Calculated properties

transition-state theory on HSE06-D3(BJ)//r2SCAN+rVV10 gives the reaction GeH2* → Ge* + H2(g) (elimination from an adsorbed fragment; the group's H leaves with one of its own H atoms) bridging neighbouring atoms of two dimers in one row (Si and Si) on otherwise clean silicon (001)-(2×1) surface (2.36 nm² simulation cell) (remark: not checked against measurements; a state with two lone dangling bonds may have a lower, spin-polarized form) a log k (base 10, s⁻¹), 400 °C of 0.6, a log k (base 10, s⁻¹), 600 °C of 3.6, a log k (base 10, s⁻¹), 800 °C of 5.5 and a log k (base 10, s⁻¹), 1000 °C of 6.8.
transition-state theory on RPBE//r2SCAN+rVV10 predicts that the etch step (*O)2Si(OH)2 + HF(g) + H2O(g) → (*O)2SiF(OH) + H2O(g) + H2O(g) (HF replacing OH, with H2O as the proton's relay) on α-quartz SiO2(0001) with 9.7 Q2 silanols (OH groups) per nm² (in-plane supercell area: 1.44 nm2) (remark: r2SCAN+rVV10 missed its lab check on barriers; the products lie above the transition state) has a log10 k_ads→TS (s⁻¹) at 25 °C, adsorbed state as reactant of -8.0, a log10 k_ads→TS (s⁻¹) at 250 °C, adsorbed state as reactant of 0.1 and a log10 k_ads→TS (s⁻¹) at 600 °C, adsorbed state as reactant of 4.3.
transition-state theory on rev-vdW-DF2//r2SCAN+rVV10 predicts that the reaction AsH2C(CH3)3(g) → AsHC(CH3)3* + H* (dissociative adsorption) at the two atoms of one dimer (bare Ge and bare Ge) on otherwise H-saturated Ge(001)(2×1) (2.56 nm² simulation cell) (remark: r2SCAN+rVV10 missed its lab check on barriers) has a log10 k_ads→TS (k in s⁻¹) at 300 °C of 7.9, a log10 k_ads→TS (k in s⁻¹) at 400 °C of 8.6 and a log10 k_ads→TS (k in s⁻¹) at 500 °C of 9.2.
transition-state theory on r2SCAN+rVV10 predicts that the etch step *RuOCl + *Cl → RuOCl2(g) (the Ru is an adatom, and takes Cl from the terrace) on Ru(0001) with 1.0 Cl per nm² on its terrace (1.01 nm² cell) (remark: not checked against measurements; a higher saddle may lie on the way; the products lie above the transition state) has a base-10 logarithm of the rate constant over the barrier, in s⁻¹, at 25 °C of -11.3, a base-10 logarithm of the rate constant over the barrier, in s⁻¹, at 250 °C of -0.7 and a base-10 logarithm of the rate constant over the barrier, in s⁻¹, at 600 °C of 4.9.
transition-state theory on r2SCAN+rVV10 predicts that the etch step (*N)3Si(NH2) + HF(g) + NH3(g) → (*N)2SiF(NH2) + *NH + NH3(g) (HF breaking the Si-N back bond, with NH3 as the proton's relay) on amorphous Si3N4 surface terminated with 4.3 NH2 and 4.3 NH per nm² (initial d(Si-N) = 1.72, 1.75, 1.77, 1.77 Å at the reacting Si, 1.77 Å bond broken, cell area 1.16 nm²) (remark: this method missed its lab check on barriers; its edge-sharing tetrahedra may be unusually reactive; one patch of a glass that a learned potential made; one site of one small amorphous model; the surface is metastable, as it has a lower form) has a log10 of the elementary-step rate constant in s⁻¹ from the adsorbed state at T = 25 °C of -22.0, a log10 of the elementary-step rate constant in s⁻¹ from the adsorbed state at T = 250 °C of -7.8 and a log10 of the elementary-step rate constant in s⁻¹ from the adsorbed state at T = 600 °C of -0.3.
transition-state theory on HSE06-D3(BJ)//r2SCAN+rVV10 gives the reaction BH3(g) + H* → BH2* + H2(g) (exchange with a surface group; the two bonds swap partners) at a surface Si atom on H-covered Si(001)-2×1, with one C atom just under the site (2.36 nm² cell) (remark: not checked against measurements; a barrierless path may exist; a higher saddle may lie on the way; the saddle covers only a later part of the step; the saddle may be that of another motion) a log10(k/s⁻¹) from the start of the reaction path at 400 °C of 11.7.
transition-state theory on RPBE//r2SCAN+rVV10 gives the reaction Cl* + H* → HCl(g) (recombinative desorption) at the two atoms of one dimer (Ge-Cl and Ge-H) on otherwise H-covered Si(001)-2×1, with its top two layers of Ge (2.36 nm² simulation cell) (remark: r2SCAN+rVV10 missed its lab check on barriers; the products lie above the transition state) a log k (base 10, s⁻¹), 400 °C of 1.9, a log k (base 10, s⁻¹), 600 °C of 4.5, a log k (base 10, s⁻¹), 800 °C of 6.2 and a log k (base 10, s⁻¹), 1000 °C of 7.3.
transition-state theory on HSE06-D3(BJ)//r2SCAN+rVV10 predicts that the ligand transfer F* + Si(CH3)4 → CH3* + SiF(CH3)3, which hands CH3 to a top Hf atom (originally bonded to 5 F and 1 O) on a-HfO2 surface, F surface density 6.7 nm⁻² (in-plane supercell area: 1.19 nm2) (remark: r2SCAN+rVV10 missed its lab check on barriers; one patch of a glass that a learned potential made; the surface is metastable, as it has a lower form) has a log10 k_ads→TS (s⁻¹) at 150 °C, adsorbed state as reactant of -13.7, a log10 k_ads→TS (s⁻¹) at 250 °C, adsorbed state as reactant of -8.9 and a log10 k_ads→TS (s⁻¹) at 350 °C, adsorbed state as reactant of -5.6.
transition-state theory on rev-vdW-DF2//r2SCAN+rVV10 predicts that the reaction NH2* + H* → NH3(g) (recombinative desorption) at two neighbouring top atoms (Ga-NH2 and Ga-H) on (0001) surface of Al0.25Ga0.75N, hydrogen-terminated away from the reaction site (θ_H = 0.75 ML, cell area 1.04 nm²) (remark: r2SCAN+rVV10 missed its lab check on barriers; one random arrangement of the alloy; the products lie above the transition state; the surface rearranged as it relaxed) has a log k (base 10, s⁻¹), 700 °C of 6.7, a log k (base 10, s⁻¹), 900 °C of 7.9 and a log k (base 10, s⁻¹), 1100 °C of 8.8.
transition-state theory on ωB97M-V//r2SCAN+rVV10 predicts that the reaction Be (adatom) + In (top layer) → Be (top layer) + In (adatom) (an adatom's exchange into the top layer) on clean (110) face of InP (1.47 nm² simulation cell) (remark: not checked against measurements) has a log k (base 10, s⁻¹), 400 °C of 8.5, a log k (base 10, s⁻¹), 550 °C of 9.3 and a log k (base 10, s⁻¹), 700 °C of 9.8.
transition-state theory on r2SCAN+rVV10 gives the reaction Si2H6(g) → SiH3* + SiH3* (dissociative adsorption; SiH3 goes to the P atom and SiH3 to the Si atom) at the two atoms of one dimer (bare Si and bare P) on otherwise H-saturated Si(001)(2×1) (2.36 nm² simulation cell) (remark: this method missed its lab check on barriers) a log10 k_ads→TS (k in s⁻¹) at 800 °C of 10.3 and a log10 k_ads→TS (k in s⁻¹) at 1000 °C of 10.7.
transition-state theory on ωB97M-V//r2SCAN+rVV10 gives the ligand transfer F* + SiCl2(CH3)2 → Cl* + SiFCl(CH3)2, which hands Cl to a top Al atom (originally bonded to 5 F) on α-AlF3(01-12) at its fivefold site (1.92 nm² cell) (remark: r2SCAN+rVV10 missed its lab check on barriers; the products lie above the transition state) a log10 k_ads→TS (s⁻¹) at 150 °C, adsorbed state as reactant of 8.1, a log10 k_ads→TS (s⁻¹) at 250 °C, adsorbed state as reactant of 8.8 and a log10 k_ads→TS (s⁻¹) at 350 °C, adsorbed state as reactant of 9.3.
transition-state theory on HSE06-D3(BJ)//r2SCAN+rVV10 predicts that the etch step *Zr + *OH + HCl(g) → *Zr-Cl + H2O(g) (HCl turning OH into H2O; once the site has reacted with 1 HCl) on bare m-ZrO2(-111) surface (in-plane supercell area: 1.33 nm2) (remark: not checked against measurements; the products lie above the transition state) has a log10 k_ads→TS (s⁻¹) at 25 °C, adsorbed state as reactant of 11.5, a log10 k_ads→TS (s⁻¹) at 250 °C, adsorbed state as reactant of 11.9 and a log10 k_ads→TS (s⁻¹) at 600 °C, adsorbed state as reactant of 12.1.
transition-state theory on HSE06-D3(BJ)//r2SCAN+rVV10 gives the reaction CH3* + H* → CH2* + H2(g) (elimination from an adsorbed fragment; the group's H leaves with the other site's H) at two bonded surface atoms (Ga-CH3 and N-H) on otherwise clean GaN(10-10) surface (1.32 nm² simulation cell) (remark: not checked against measurements) a log k (base 10, s⁻¹), 700 °C of -10.7, a log k (base 10, s⁻¹), 900 °C of -6.6 and a log k (base 10, s⁻¹), 1100 °C of -3.6.
transition-state theory on rev-vdW-DF2//r2SCAN+rVV10 predicts that the reaction O-InMe2* + H2O → O-InMe(OH)* + CH4 (co-reactant's ligand exchange; following O-H* + InMe3 → O-InMe2* + CH4; the grafted In is bonded to one O and one OH of the surface) on hydroxylated rutile SnO2(110) with 4.7 terminal OH and 4.7 bridging OH per nm² (1.29 nm² simulation cell) (remark: r2SCAN+rVV10 missed its lab check on barriers; a lower path may exist; sensitive to the slab's thickness) has a log10 k_ads→TS (k in s⁻¹) at 300 °C of 4.2 and a log10 k_ads→TS (k in s⁻¹) at 400 °C of 5.6.
transition-state theory on rev-vdW-DF2//r2SCAN+rVV10 gives the etch step *WO + *Cl → WOCl(g) (the W is an adatom, and takes Cl from the terrace) on W(110) with 3.5 Cl per nm² on its terrace (1.13 nm² cell) (remark: not checked against measurements; the products lie above the transition state) a base-10 logarithm of the rate constant over the barrier, in s⁻¹, at 25 °C of 4.4, a base-10 logarithm of the rate constant over the barrier, in s⁻¹, at 250 °C of 8.0 and a base-10 logarithm of the rate constant over the barrier, in s⁻¹, at 600 °C of 10.0.
transition-state theory on ωB97M-V//r2SCAN+rVV10 gives the reaction PH2C(CH3)3(g) → PHC(CH3)3* + H* (dissociative adsorption; PHC(CH3)3 goes to the In atom and H to the P atom) at the two atoms of one dimer (bare In and bare P) on mixed-dimer (2×4) reconstruction of clean InP(001) (2.77 nm² simulation cell) (remark: r2SCAN+rVV10 missed its lab check on barriers) a log10 k_ads→TS (k in s⁻¹) at 400 °C of 2.7, a log10 k_ads→TS (k in s⁻¹) at 550 °C of 4.5 and a log10 k_ads→TS (k in s⁻¹) at 700 °C of 5.8.
transition-state theory on r2SCAN+rVV10 predicts that the etch step *AlCl2 + *Cl → AlCl3(g) (the Al is an adatom, and takes Cl from the terrace) on RuAl(110) with 6.0 Cl per nm² on the terrace (in-plane supercell area: 1.00 nm2) (remark: not checked against measurements; its electronic state is in doubt; r2SCAN+rVV10's magnetism here may be an artefact; the products lie above the transition state) has a base-10 logarithm of the rate constant over the barrier, in s⁻¹, at 25 °C of 9.1, a base-10 logarithm of the rate constant over the barrier, in s⁻¹, at 250 °C of 10.7 and a base-10 logarithm of the rate constant over the barrier, in s⁻¹, at 600 °C of 11.5.